Cd1 Te5 Zn4 in P3m1
functional: r2SCAN
remark: signs depend on the cell's orientation
second-harmonic coefficient (d33): 66.6 pm/V
second-harmonic coefficient (d31): -22.0 pm/V
second-harmonic coefficient (d22): -1.24 pm/V

Ag1 Ga1 Se4 Zn2 in I-42m
functional: r2SCAN
remark: signs depend on the cell's orientation
second-harmonic coefficient (d14): -34.6 pm/V

Ag2 Ba1 Ge1 S4 in I222
functional: r2SCAN
remark: signs depend on the cell's orientation
second-harmonic coefficient (d14): -9.91 pm/V

Be2(BO3)(OH)·H2O in P1
functional: r2SCAN
remark: signs depend on the cell's orientation
second-harmonic coefficient (d12): -0.68 pm/V
second-harmonic coefficient (d11): 0.64 pm/V
second-harmonic coefficient (d22): -0.63 pm/V
second-harmonic coefficient (d16): -0.36 pm/V
second-harmonic coefficient (d31): -0.32 pm/V
second-harmonic coefficient (d32): 0.08 pm/V